DFT (r2SCAN) run on pseudowollastonite-type BaGeO3 (space group C2/c, no. 15) finished: density = 4.68 g/cm³, energy above competing phases = -32 meV/atom, cohesive energy = 5.39 eV/atom [experiment: BaGeO3 (hexagonal): density 4.73 g/cm³]
r2SCAN+rVV10 run on triclinic CdCON2H4Cl2 (space group P-1, no. 2) finished: density = 2.88 g/cm³, energy above competing phases = 11 meV/atom, cohesive energy = 3.86 eV/atom
DFT (r2SCAN) run on tetragonal Tc2CaGe2 (space group I4/mmm, no. 139) finished: density = 6.88 g/cm³, energy above competing phases = 55 meV/atom, cohesive energy = 4.82 eV/atom, states at Fermi level = 0.53 per eV per atom
r2SCAN+rVV10 run on tetragonal Cr4Ba2KP4 (space group I4mm, no. 107) finished: density = 4.00 g/cm³, cohesive energy = 3.86 eV/atom, states at Fermi level = 0.558 per eV per atom
r2SCAN+rVV10 run on monoclinic BeZnMg2Te4 (space group Pc, no. 7) finished: density = 4.52 g/cm³, energy above competing phases = 27 meV/atom, cohesive energy = 3.14 eV/atom
r2SCAN+U run on monoclinic Mn3As2O8 (space group P21/c, no. 14) finished: density = 4.29 g/cm³, energy above competing phases = 10 meV/atom
DFT (r2SCAN) run on orthorhombic GaTeI (space group Pbca, no. 61) finished: density = 4.81 g/cm³, energy above competing phases = -33 meV/atom, cohesive energy = 2.64 eV/atom [experiment: GaTeI (phase not stated): density 4.75 g/cm³]
r2SCAN+rVV10 run on tetragonal CaKSb (space group P4/nmm, no. 129) finished: density = 2.90 g/cm³, energy above competing phases = 12 meV/atom, cohesive energy = 2.95 eV/atom
DFT (r2SCAN) run on monoclinic InSc3K2Se6 (space group C2/m, no. 12) finished: density = 4.29 g/cm³, energy above competing phases = 8 meV/atom, cohesive energy = 4.33 eV/atom
DFT (r2SCAN) run on rhombohedral CdMgYKSe2S2 (space group R3m, no. 160) finished: density = 3.78 g/cm³, energy above competing phases = 29 meV/atom, cohesive energy = 3.98 eV/atom
DFT (r2SCAN) run on orthorhombic ThTeS (space group Pnma, no. 62) finished: density = 8.13 g/cm³, energy above competing phases = -86 meV/atom, cohesive energy = 5.66 eV/atom
DFT (r2SCAN) run on double perovskite NbScBa2O6 finished: density = 6.04 g/cm³, energy above competing phases = -88 meV/atom, cohesive energy = 6.56 eV/atom
DFT (r2SCAN) run on orthorhombic W2TaB3 (space group Cmcm, no. 63) finished: density = 15.13 g/cm³, energy above competing phases = 21 meV/atom, cohesive energy = 7.61 eV/atom, states at Fermi level = 0.31 per eV per atom
DFT (r2SCAN) run on orthorhombic Ta4CN3 (space group Fdd2, no. 43) finished: density = 14.78 g/cm³, cohesive energy = 7.82 eV/atom, states at Fermi level = 0.441 per eV per atom
DFT (r2SCAN) run on orthorhombic Ni3CaBaGe2 (space group Pmma, no. 51) finished: density = 5.91 g/cm³, energy above competing phases = 44 meV/atom, cohesive energy = 4.13 eV/atom, states at Fermi level = 0.53 per eV per atom
r2SCAN+U+rVV10 run on triclinic Cr5Co4O19 (space group P-1, no. 2) finished: density = 2.44 g/cm³, energy above competing phases = 138 meV/atom
DFT (r2SCAN) run on tetragonal V3Si (space group P42/n, no. 86), no spin finished: density = 5.63 g/cm³, cohesive energy = 5.05 eV/atom, states at Fermi level = 0.768 per eV per atom [experiment: V3Si (cubic, Pm-3n): density 5.74 g/cm³ (theoretical density)]
vdW-DF-cx run on rhombohedral Sr8Ba3Rb2Te12 (space group R-3m, no. 166) finished: density = 4.82 g/cm³, energy above competing phases = 44 meV/atom
r2SCAN+rVV10 run on triclinic MgSiTe3 (space group P-1, no. 2) finished: density = 4.99 g/cm³, energy above competing phases = 100 meV/atom, cohesive energy = 3.20 eV/atom, states at Fermi level = 0.60 per eV per atom
DFT (r2SCAN) run on tetragonal Ga2Fe5Sb2 (space group P42/m, no. 84) finished: density = 7.68 g/cm³, energy above competing phases = 269 meV/atom, cohesive energy = 3.63 eV/atom, states at Fermi level = 0.45 per eV per atom
DFT (r2SCAN) run on cubic SnRhMgLi (space group F-43m, no. 216) finished: density = 6.49 g/cm³, energy above competing phases = -14 meV/atom, cohesive energy = 3.55 eV/atom, states at Fermi level = 0.39 per eV per atom
HSEsol run on triclinic Sc12Sr5TeSe24 (space group P-1, no. 2) finished: density = 4.48 g/cm³, energy above competing phases = 59 meV/atom
DFT (r2SCAN) run on monoclinic Bi2Na3O6 (space group P2/c, no. 13) finished: density = 6.04 g/cm³, cohesive energy = 3.64 eV/atom
r2SCANh run on SrCu16Be7SnSi7Te32 (space group P-42m) finished: density = 5.56 g/cm³, energy above competing phases = 42 meV/atom
DFT (r2SCAN) run on monoclinic Nb3Ca2KO10 (space group P21, no. 4) finished: density = 4.21 g/cm³, cohesive energy = 6.35 eV/atom
r2SCAN+rVV10 run on Ba3SrC6 (space group P21) finished: density = 4.27 g/cm³, energy above competing phases = 13 meV/atom, cohesive energy = 5.64 eV/atom
DFT (r2SCAN) run on orthorhombic CoZrGe (space group Pnma, no. 62) finished: density = 7.90 g/cm³, energy above competing phases = -53 meV/atom, cohesive energy = 5.45 eV/atom, states at Fermi level = 0.64 per eV per atom
DFT (r2SCAN) run on tetragonal Sn4Ba9O17 (space group I-4, no. 82) finished: density = 6.54 g/cm³, energy above competing phases = 13 meV/atom, cohesive energy = 5.26 eV/atom
DFT (r2SCAN) run on GaZrF7 (space group P21/c) finished: density = 4.44 g/cm³, energy above competing phases = 6 meV/atom, cohesive energy = 5.16 eV/atom
DFT (r2SCAN) run on hexagonal AuTaTi2C2 (space group P63/mmc, no. 194) finished: density = 10.63 g/cm³, energy above competing phases = 2 meV/atom, cohesive energy = 6.81 eV/atom, states at Fermi level = 0.36 per eV per atom
revTPSS run on In8Ge7O24(CO4) (space group Cm) finished: density = 5.63 g/cm³
DFT (PBEsol) run on tetragonal HfZnBa2GeO3 (space group P4/nmm, no. 129) finished: density = 7.53 g/cm³, energy above competing phases = 80 meV/atom, states at Fermi level = 0.09 per eV per atom